First-principles data

formula & case & method & density of states within about 0.2 eV of the Fermi energy [states/eV per atom] & energy relative to the unstrained structure [meV/atom] & ⟨σ∥⟩ (tension positive) [GPa] \\
\hline
tetragonal dimolybdenum boride & (001) plane strained biaxially by +2%, remaining dimensions unchanged & r²SCAN & 0.702 & 20.15 & 12.67 \\